DFT results

According to HSE06, Zr on Hf's site next to a vacancy of O in monoclinic HfO2 (P21/c) (on the O site with 4 Hf neighbours at a mean 2.20 Å, net spin 1 μB at charge +1 and 0 μB at charge 0, in a metastable form at charge +1) (remark: the host also self-traps holes; such energies were too low in their lab check) has a vertical emission energy for radiative hole capture at charge state 0 of 2.67 eV and a vertical excitation energy from the VBM to the defect level, initial charge state +1 of 4.62 eV.